Simulation summary

formula	space group	functional	remark	net spin moment [Bohr magnetons per atom]
Mg-Cu compound Mg2Cu	P6222, No. 180	r2SCAN meta-GGA	-	0.00
SrIrO4	Pnma	r2SCAN meta-GGA	-	0.00
potassium bismuth niobium oxide K2BiNbO6	R-3, No. 148	r2SCAN meta-GGA	-	0.00
AgCuMgSiTe4	Pc, No. 7	r²SCAN+rVV10	-	0.00
CeHfSi2O8	I-4m2	r2SCAN meta-GGA	-	0.00
Ni-Pt-Sn compound NiPtSn2	P-3m1, No. 164	r2SCAN meta-GGA	-	0.00
HgTeO3	P-1, No. 2	r2SCAN meta-GGA	-	0.00
Zr-Nb-Bi compound ZrNbBi	I4/mmm, No. 139	r²SCAN+rVV10	-	0.00
Rh-Pd-Ga-Al compound RhPd4Ga2Al4	P-3m1, No. 164	r2SCAN meta-GGA	-	0.00
Mn-Ir-Pd compound Mn2Ir3Pd2	I4/mmm, No. 139	r2SCAN meta-GGA	-	0.00
La2BiInO7	P4122	r2SCAN meta-GGA	-	0.00
AgMg2GaS4	I-42m	r2SCAN meta-GGA	-	0.00
actinium magnesium hafnium oxide Ac2MgHfO6	R-3, No. 148	PBE0	-	0.00
titanium niobium cobalt germanide TiNb3Co4Ge4	P-43m, No. 215	r2SCAN meta-GGA	the magnetic order is undecided	0.00
Ce2W3O12	C2/c	HSE06 hybrid DFT	the magnetic order is undecided	0.12
Ru-Pt-Ga compound RuPt4Ga2	Ibam, No. 72	r2SCAN meta-GGA	-	0.10